Task: estimate the r²SCAN result for the Ni₂B/O-terminated diamond (111) interface.
Answer: interface energy per unit area -3.65 J m-2

Task: estimate the r²SCAN result for the YAu/ZnO (0001) interface.
Answer: interface energy per unit area -4.11 J m-2